| Formula | Symmetry | System | experimental value | Method | Remark | Result |
|---|---|---|---|---|---|---|
| Rb2NiF6 | Fm-3m | - | - | r2SCAN | - | density 3.84 g/cm³; energy above competing phases -119 meV/atom; cohesive energy 3.77 eV/atom |
| Cs2Zn2O3 | C2/m | - | - | r2SCAN | - | net magnetic moment 0.0 μB/atom |
| BaCe2Rh6 | P-3m1 | - | - | PBE | - | net magnetic moment 0.0 μB/atom |
| InSe: monolayer InSe with 3 S added and 1 Se removed, structure 3219b1 | - | - | - | Our DFT code (PBEsol) | - | energy from the start 0.04 eV |
| RbScO2 | P63/mmc | - | - | r2SCAN | - | net magnetic moment 0.0 μB/atom |
| Li3AlP2 | Cmce | - | band gap 2.75 eV (orthorhombic, approximate value) | DD-r2SCANH | - | theoretical band gap 2.6 eV |
| GaAs-on-Ga3InAs4 stack (Ga3InAs4 strain −1%, cation-first sequence) | - | - | - | PBEsol | - | size of the barrier's strain 0.867 % |
| vacancy on a threefold site in 5 nm of HfO2 with a 3.34 nm SiO2 underlayer | - | - | - | HSE06 defect levels and relaxation energies in a Poisson and trap-rate device model | - | memory window 4.73 V; log10 of the retention time in s 7.67; log10 of the erase time in s 0.0666 |
| BiO2 | Fm-3m | (210) surface plane | - | PBE | - | work function 5.6 eV |
| Ca4SiN4 | P21/c | interstitial H atom (H_{i}) | - | r2SCAN, against HSE06's band edges | - | defect's deepest level, from the nearer band edge 0.96 eV; defect's donor level, below the conduction-band bottom 0.96 eV; defect's acceptor level, above the valence-band top 1.50 eV |
| SnS2 | P42/nmc | - | SnS2 (P-3m1): cohesive energy 3.49 eV per atom (heats of formation); SnS2 (berndtite, P-3m1): density 4.5 g/cm³ (synthetic) | r2SCAN+rVV10 | - | density 3.92 g/cm³; energy above competing phases 107 meV/atom; cohesive energy 3.62 eV/atom |
| beta-Ca2SiO4 | P21/c | - | formation enthalpy -538 kcal/mol (β, single crystal, 298 K) | r2SCAN | - | formation energy -3.3 eV/atom |
| B2 OsSi | - | (210) surface plane | - | PBE | - | surface energy 2.1 J/m2 |
| Cs2AgRhCl6 | Fm-3m | - | - | r2SCAN+rVV10 | - | volume 26 Å³/atom |
| Ba2GaSbO6 | Fm-3m | - | - | r2SCAN+rVV10 | - | theoretical band gap 1.2 eV |
| Pb2ScSbO6 | Fm-3m | - | - | r2SCAN+rVV10 | - | formation energy -2.1 eV/atom |
| AuSbTe4 | P2/m | - | - | r2SCAN+rVV10 | - | volume 31 Å³/atom |
| Rh14Cu6Sn9 | C2/m | - | - | PBEsol | - | density 10.92 g/cm³; states at Fermi level 0.48 per eV per atom |
| Si, doped with 10^18 cm⁻³ In, grown at 900 °C | - | - | - | Our DFT code (r2SCAN) | - | log10 of the holes per cm³ 17.69; log10 of the solubility per cm³ 17.23; supersaturation 0.184 eV |
| AcAl3C3 | Pm-3n | - | - | r2SCAN | - | net magnetic moment 0.0 μB/atom |
| BaNiN | P42/mmc | (100) surface | - | r2SCAN+rVV10 | - | surface energy 0.9 J/m2 |
| V3Zn2Ga2Al5 | P4/mmm | (001) surface plane | - | r2SCAN | - | adsorption energy of H by the try's functional -0.34 eV |
| WS2:Ta (N_Ta = 10^19.3 cm⁻³, T_growth = 900 °C, anion share = 0) | - | - | - | HSE06 defect energies with mass action | an upper limit | log10 of the compensating charge per cm³ 12 |
| CsAlH4 | I41/amd | - | - | r2SCAN | - | volume 19 Å³/atom |
| ordered ZnTe0.75Se0.25 | P-43m | (110) surface plane | - | HSE06, with the vacuum from r2SCAN+rVV10 | - | ionisation energy by HSE06 5.74 eV; electron affinity by HSE06 3.66 eV |
| ThCr2Si2-type BaNi2As2 | - | - | - | r2SCAN | - | volume 20 Å³/atom |
| PbFCl-type EuOCl | P4/nmm | - | density 6.42 g/cm³ | r2SCAN | - | density 6.33 g/cm³; energy above competing phases -88 meV/atom; cohesive energy 5.00 eV/atom; states at Fermi level 0.24 per eV per atom |
| Li2BeSiTe4 | I-4 | - | - | r2SCAN | - | net magnetic moment 0.0 μB/atom |
| Si11N12 | I-43m | - | - | r2SCAN | - | net magnetic moment 0.0 μB/atom |
| PbLa2S3F2 | P4/nmm | - | - | r2SCAN | - | formation energy -2.7 eV/atom |
| ZnSnP14 | Pnma | interstitial H | - | r2SCAN, against HSE06's band edges | - | defect's donor level, below the conduction-band bottom 0.48 eV; defect's acceptor level, above the valence-band top 1.40 eV; defect's deepest level, from the nearer band edge 0.48 eV |
| Σ5(310) GB in Ta with two B solutes | - | - | - | VASP (PBEsol) | - | boundary energy -1.49 J/m²; boundary expansion 0.417 Å |